Calculated properties

Compound  Symmetry  Theory  Lattice constant a [Å]  Lattice parameter c [Å]  Volumetric mass density [g cm⁻³]  Average nearest-neighbour interatomic distance [Å]
Mn-Fe-Ni compound MnFeNi6  P4/mmm  DFT-PBEsol  3.500  7.007  8.955  2.462